Computed values

Within DD-r2SCANH, orthorhombic CaZnO2 [Pnma] is found to have a calculated band gap of 4.57 eV.
Within r²SCAN, tetragonal Zr2VMnGe2(001) [P-4m2] (7.1 Å thin film) (remark: doubtful) is found to have a magnetic moment of 0.27 μB per atom.
Within r²SCAN, monoclinic Hg2Mg3STe2Se2 [Pm] is found to have an energy of mixing from Hg2Mg3SSe4 and Hg2Mg3STe4 in the R3m structure of 10.49 meV/atom.
Within HSE, cubic MgLa2Al(110) [Fm-3m] (10.8 Å thin film) (remark: doubtful: it includes the strain energy of another functional's geometry) is found to have a surface energy of 0.90 J/m².
Within GGA-PBEsol, Sn substituting for Al (site 1 of 2) in Ga2AlAs3 [R3] (1 in 8) (remark: doubtful) is found to have a substitution energy of 1.47 eV.
Within GGA-PBEsol, tetragonal Mg2CuInS4(100) [I-42m] (8.4 Å thin film) is found to have an ionization energy of 5.05 eV.
Within r²SCAN, an Y atom occupying a Sc lattice site in orthorhombic LaLuSc2O6 [Imm2] (on 1 of 6 sublattice sites) is found to have a lattice constant a of 5.728 Å, a lattice constant b of 8.170 Å, a lattice constant c of 5.610 Å, a mean distance from the doped site to its 6 nearest neighbours of 2.213 Å and a change in volume per atom of 2.728 %.
The (10-11) surface of Fe3Ge2 [R-3m] (16.7 Å film) was studied in r²SCAN, where its magnetic moment equals 1.41 μB per atom.
Within HSE, C substituting for N (next to 3 Ga and 3 In) in Sc3In2GaN6 [P-3m1] (1 in 18) is found to have a calculated widest gap near the Fermi level of 0.817 eV, a calculated gap between filled and empty levels of 0.000 eV, a net spin moment of the cell of 1 μB and a largest spin moment on one atom of 0.248 μB.
Within HSE, cubic PdZn3(111) [Pm-3m] (4.4 Å thin film) (remark: doubtful: it includes the strain energy of another functional's geometry) is found to have a surface energy of 0.84 J/m².
tetragonal Zr2AuAl2(100) [P4/mbm] (9.8 Å thin film) was studied in HSE (remark: doubtful: it includes the strain energy of another functional's geometry), where its surface energy equals 1.98 J/m².
monoclinic Cd2HgZn2S5 [Cm] was studied in Stillinger-Weber (force field), where its transverse speed of sound in a polycrystal equals 2.440 km/s and its elastic Debye temperature equals 286.6 K.